{"compound": "tetragonal Ni2IrPdSi2", "space_group": "P4mm, #99", "system": "Ir-193 Mossbauer data", "method": "r2SCAN", "quadrupole splitting (Ir) [mm/s]": -2.42, "field gradient Vzz (Ir) [×10²¹ V/m²]": -15.7, "field gradient's asymmetry (Ir)": 0.00}